DFT results

Calculations on Nb2V4N3 (C2) with LDA (remark: doubtful: it includes the strain energy of another functional's geometry) yield an energy of mixing from Nb2N and V2N in the P-31m structure of 62.88 meV/atom.